First-principles data

| formula | case | functional | remark | result |
|---|---|---|---|---|
| Co cluster with 5 atoms on Co(0001) | before reaction with the surface | r2SCAN+rVV10 | this method missed its lab check | energy of the heaped or upright form less the flat-lying form 0.84 eV |
| benzotriazole adsorbed on Si(100)-(2×1), with one OH and one H on each dimer, and every OH on the same side of the row | coverage 0.85 × 10¹⁴ cm⁻², molecular state | rev-vdW-DF2//r2SCAN+rVV10 | not checked against measurements | adsorption energy (negative if bound) -0.90 eV |